Calculations on Al on the Si site (site 3 of 3) in calcium platinum palladium silicide Ca$_2$PtPd$_3$Si$_4$ (space group C222, No. 21) (1 in 12) with DFT-PBEsol yield a substitution energy of 0.22 eV.
With DFT-PBEsol, we obtain for Cr on the vanadium site in scheelite scandium vanadate (1 in 4) a substitution energy of 2.40 eV.
With DFT-PBEsol, we obtain for I on the Cl site (site 2 of 2) in BrCl$_3$Cs$_4$ (space group Cmmm, No. 65) (1 in 12) a substitution energy of 0.72 eV.
Calculations on Se substituting for Te in Pd5Ag2Te (space group I4mm) (1 in 4) with PET-OMAD-S (machine-learned potential) yield a substitution energy of 0.51 eV.
With DFT-PBEsol, we obtain for Mn on the Si site in Cr3Si-type trimolybdenum silicide (1 in 8) a substitution energy of 1.77 eV.
With PET-OMat-S (machine-learned potential), we obtain for Fe substituting for Ir in Mo2Ir3Rh3 (space group P-6m2) (1 in 9) a substitution energy of 0.50 eV.
With DFT (r2SCAN), we obtain for Cl substituting for Te (site 6 of 8) in Cd3Zn5Te8 (space group Cm) (1 in 24) (remark: doubtful) a substitution energy of 0.38 eV.
With DFT (r2SCAN), we obtain for In on the Pd site (next to 6 Pd and 8 Sc) in intermetallic Sc$_4$RhPd$_3$ (space group P4/mmm, No. 123) (1 in 12) a substitution energy of 1.07 eV.
With DFT-PBEsol, we obtain for Pt on the Mo site in intermetallic MoAl$_5$ (space group R-3c, No. 167) (1 in 8) a substitution energy of 0.31 eV.
With DFT-PBEsol, we obtain for In on the Ga site in intermetallic Ba$_2$GaBi$_5$ (space group I4mm, No. 107) (1 in 4) a substitution energy of -0.26 eV.
Calculations on Hg on the Au site (site 3 of 4) in intermetallic Pd$_3$Au$_8$ (space group C2/m, No. 12) (1 in 24) with hybrid DFT (HSE06) yield a substitution energy of -0.29 eV.
With hybrid DFT (HSE06), we obtain for Sn on the Mo site in zinc molybdate (ZnMoO$_4$) (space group P2/c, No. 13) (1 in 4) a substitution energy of 5.89 eV.